- YBr₃ [R-3]: r2SCAN+D3(BJ) calculated band gap E_g 4.3 eV
- In₆HgTe₄(110) surface [P-1], thickness t = 8.1 Å: DFT-HSE06 calculated band gap E_g 0.9 eV
- Pd2Au6Al [C2/m], (110) surface, 11.6 Å film: DFT-PBEsol calculated band gap E_g 0.0 eV
- Fe5Si [P-3m1], (10-10) surface, 10.2 Å film: DFT-PBEsol calculated band gap E_g 0.0 eV
- TiMoGe₄, (110)-cut slab, film thickness ~8 Å, plane indexed on the ordered lattice, Si replacing the outermost Ge atoms: vdW-DF3-opt1 calculated band gap E_g 0.0 eV
- Mo₂Zn(10-10) surface [P-3m1], thickness t = 19.1 Å: DFT-r2SCAN calculated band gap E_g 0.0 eV
- Pt₅Al [P4/mmm]: WC calculated band gap E_g 0.0 eV
- Fe₃Co₄, (001)-cut slab, thickness ≈ 10 Å, indexed as {100} in the underlying cubic cell: HISS calculated band gap E_g 0.0 eV
- InAl₄PAs₄(010) surface [Cm], thickness t = 8.1 Å: DFT-PBEsol calculated band gap E_g 1.1 eV
- WAl(100) surface [P4/nmm], thickness t = 13.0 Å: DFT-HSE06 calculated band gap E_g 0.0 eV
- Sn₄GeS₄Se₆ [Cm]: r2SCAN+D3(BJ)-ATM calculated band gap E_g 0.7 eV
- Zn₃SSeTe(100) surface [Imm2], thickness t = 10.1 Å: HSEsol calculated band gap E_g 2.3 eV
- HfNbTi₂C₄ [Cm]: GAM calculated band gap E_g 0.0 eV
- Sr₁₀TeSSe₈ [Cmmm]: DFT-HSE06 calculated band gap E_g 3.0 eV
- Cs₄Rb₄ZnHgBi₄ [C2/m]: DFT-r2SCAN calculated band gap E_g 0.7 eV
- TiSiO4 [P21/c]: LDA+U calculated band gap E_g 1.9 eV